DFT results

Formula	Space group	Method	Calculated band-gap energy [eV]
SnF3	Fm-3m	LDA	3.03